[DFT-r2SCAN] Ni4FeLu (space group P-6m2, No. 187): magnetic moment per atom = 0.7 μB/atom
[r2SCAN+rVV10] MgAl2Te4 (space group I-4): magnetic moment per atom = 0.0 μB/atom
[DFT-HSE06] Sn2IF3 (space group P-3m1, No. 164): magnetic moment per atom = 0.0 μB/atom
[r2SCAN+rVV10] HfZr2Se2S4 (space group P-3m1): magnetic moment per atom = 0.0 μB/atom
[r2SCAN+U+rVV10] Mn2Rb3F9 (space group C2, No. 5) (remark: the magnetic order is undecided): magnetic moment per atom = 0.6 μB/atom
[DFT-r2SCAN] CuTi2 (space group I4/mmm, No. 139): magnetic moment per atom = 0.0 μB/atom
[DFT-r2SCAN] MoAgNaO4 (space group C2/m, No. 12): magnetic moment per atom = 0.0 μB/atom
[r2SCANh] PdLi2O2 (space group Immm, No. 71): magnetic moment per atom = 0.0 μB/atom
[r2SCAN+rVV10] Cr2CuTe3Br (space group Ima2, No. 46): magnetic moment per atom = 0.9 μB/atom
[r2SCANh] ReHf2LiO8 (space group P2/c, No. 13): magnetic moment per atom = 0.0 μB/atom
[DFT-PBE] Cr3Si-type Mo3Si: magnetic moment per atom = 0.0 μB/atom
[r2SCAN+rVV10] CaBaP2Se6 (space group P21, No. 4): magnetic moment per atom = 0.0 μB/atom
[r2SCAN+rVV10] MoSiSe3 (space group P-1, No. 2): magnetic moment per atom = 0.0 μB/atom
[DFT-HSE06] HfAs2O7 (space group R-3, No. 148): magnetic moment per atom = 0.0 μB/atom
[DFT-r2SCAN] CoBe2Zn2 (space group I4/mmm) (remark: the magnetic order is undecided): magnetic moment per atom = 0.0 μB/atom
[DFT-r2SCAN] NbTa3K4O12 (space group Im-3m, No. 229): magnetic moment per atom = 0.0 μB/atom